Calculated properties

According to GGA-PBEsol, an C atom in an interstitial site of the asymmetric 86° (8 -9 1 5)/(4 -3 -1 -15) GB in hcp Ru (ML-potential energy ranking 3 of 84 (1 = lowest energy), solute loading 0.97 atoms per nm²) (remark: not checked against measurements) has a solute segregation energy with respect to the most stable solute site in bulk Ru (negative for attraction) of -1.50 eV.